{"compound": "Co1 Ni1 Ta1 Ti1", "space_group": "F-43m, #216", "method": "BLYP", "V/N [Å3/atom]": 14.4}
{"compound": "Cu4Al3", "space_group": "R3", "method": "GGA-PBEsol", "density of states within about 0.2 eV of the Fermi energy [states/eV per atom]": 0.269, "structural energy difference relative to the Immm form [meV per atom]": 32.91}
{"compound": "Cr5Ir", "space_group": "P4/mmm", "system": "at 4 GPa", "method": "r²SCAN", "remark": "doubtful", "magnetization M [μB/atom]": 0.42}
{"compound": "Ag2 In2 S1 Te3", "space_group": "C2, #5", "system": "under 6 GPa", "method": "HSE06", "computed lowest direct bandgap [eV]": 1.452}
{"compound": "NaLaTi2O6", "space_group": "P4/mmm", "method": "GGA-PBEsol", "computed electronic band gap [eV]": 1.93}
{"compound": "Ag5 Au3", "space_group": "P4/mmm, #123", "method": "AM05", "density of states within about 0.2 eV of the Fermi energy [states/eV per atom]": 0.251}
{"compound": "Ag4 Au3 Cu2 In3", "space_group": "P3m1, #156", "method": "SevenNet-l3i5 (machine-learned potential)", "V/N [Å3/atom]": 18.5}
{"compound": "Co1 Ni2 Ti1", "space_group": "P4/mmm, #123", "system": "at the lattice parameters of TiNi2Pd", "method": "LAK", "remark": "doubtful", "magnetization M [μB/atom]": 0.22}